According to RPBE, Co replacing Si at the (114)[1$\bar{1}$0] STGB in C11b WSi$_{2}$ (1 solute atom per 0.82 nm²) (remark: not checked against measurements; the fracture surfaces are metastable) has a Rice-Wang change in the work of separation per solute atom (negative if embrittling) (solute at its most stable site on either fracture surface) of 1.56 eV.

At the RPBE level, Ru substituted on the Cu sublattice at the Al-terminated θ-CuAl$_{2}$(001) ‖ O-terminated α-quartz SiO$_{2}$(0001) coincidence interface (one solute atom per 1.08 nm², with SiO$_{2}$ strained 3.5% and -0.4% to fit a 3:5 surface-cell match at 15° rotation) (remark: the same calculation in r2SCAN missed its lab check; an idealized interface, with no sites tried inside the SiO2; the partner has distorted; the conductor would break within itself first; the fracture surfaces are metastable; the bare oxygen-rich face may have a lower form) shows a Rice-Wang change in the work of separation per solute atom (negative if embrittling) (solute on the CuAl2 fracture surface) of 0.23 eV.

At the RPBE level, Ar at the Σ19 (116)[1-10] symmetric tilt grain boundary in bcc Mo (one solute atom per 0.61 nm²) (remark: only its sign in r2SCAN was checked against measurements) shows a Rice-Wang change in the work of separation per solute atom (negative if embrittling) (solute left where the cleavage finds it) of -4.42 eV.

According to RPBE, the bcc W Σ19 (116)[1$\bar{1}$0] symmetric tilt grain boundary containing F (1 solute atom per 0.62 nm²) (remark: only its sign in r2SCAN was checked against measurements) has a Rice-Wang change in the work of separation per solute atom (negative if embrittling) (solute left where the cleavage finds it) of -3.07 eV.

According to r²SCAN, Ni at the coincidence interface of Ir(111) with Si-terminated 3C-SiC(111) (one solute atom per 0.77 nm², matched at 4:3 surface cells, rotated by 30°, SiC strained by 1.9% and 1.9%) (remark: this method missed its lab check; an idealized interface, with no sites tried inside the SiC; the conductor would break within itself first) has a Rice-Wang change in the work of separation per solute atom (negative if embrittling) (solute on the Ir fracture surface) of 0.06 eV and a change in the work of separation per area (solute on the Ir fracture surface) of 0.01 J/m².

At the r²SCAN level, S segregating to the (21$\bar{3}$1) twin boundary of hexagonal close-packed Ru (1 solute atom per 0.93 nm²) (remark: only its sign was checked against measurements; the host has moments that may be an artifact) shows a Rice-Wang change in the work of separation per solute atom (negative if embrittling) (solute left where the cleavage finds it) of -2.50 eV and a change in the work of separation per area (solute left where the cleavage finds it) of -0.43 J/m².

According to rev-vdW-DF2, Si at the Mo(110)/bilayer graphene coincidence interface (area per solute 1.12 nm², commensurate at 16:22 surface cells, twist angle of 6.2°, in-plane strains of -0.1% and -2.6% in the graphene) (remark: the same calculation in r2SCAN missed its lab check; an idealized interface, with no sites tried inside the graphene) has a Rice-Wang change in the work of separation per solute atom (negative if embrittling) (solute on the graphene fracture surface) of 5.33 eV.

According to RPBE, La segregated at the Σ5 (310)[001] symmetric tilt grain boundary in fcc Cu (1 solute atom per 0.81 nm²) (remark: only its sign in r2SCAN was checked against measurements) has a Rice-Wang change in the work of separation per solute atom (negative if embrittling) (solute left where the cleavage finds it) of -0.39 eV.

At the RPBE level, TaN (WC-type), (10$\bar{1}$1) twin boundary, Al on Ta site (1 solute atom per 0.90 nm²) (remark: not checked against measurements) shows a Rice-Wang change in the work of separation per solute atom (negative if embrittling) (solute at its most stable site on either fracture surface) of -1.38 eV.

According to RPBE, interstitial C at the coincidence interface of C54 TiSi2(001) with bcc Ta(110) (one impurity atom per 1.18 nm², supercell of 6:15 surface unit cells, 10.7° in-plane rotation, 1.6% and 0.2% strain applied to tantalum, indexed with a < b < c) (remark: the same calculation in r2SCAN missed its lab check; an idealized interface, with no sites tried inside the Ta; on the faces it's nearly two separate defects; the conductor would break within itself first) has a Rice-Wang change in the work of separation per solute atom (negative if embrittling) (solute on the TiSi2 fracture surface) of 0.84 eV.

At the PBEsol level, Ni at the Rh(111)/3C-SiC(111) coincidence interface with Si-terminated SiC (one solute atom per 0.75 nm², with SiC strained 0.7% and 0.7% to fit a 4:3 surface-cell match at 30° rotation) (remark: the same calculation in r2SCAN missed its lab check; an idealized interface, with no sites tried inside the SiC; the conductor would break within itself first) shows a Rice-Wang change in the work of separation per solute atom (negative if embrittling) (solute on the Rh fracture surface) of 0.03 eV.

At the PBEsol level, Cu at the coincidence-site-lattice interface Ru(0001)/β-Si$_{3}$N$_{4}$(0001) (one solute atom per 1.58 nm², with Si$_{3}$N$_{4}$ strained 2.6% and 2.6% to fit a 25:3 surface-cell match at 30° rotation) (remark: the same calculation in r2SCAN missed its lab check; an idealized interface, with no sites tried inside the Si3N4; the fracture surfaces are metastable; includes a transfer of charge that parted faces wouldn't have) shows a Rice-Wang change in the work of separation per solute atom (negative if embrittling) (solute on the Si3N4 fracture surface) of 0.57 eV.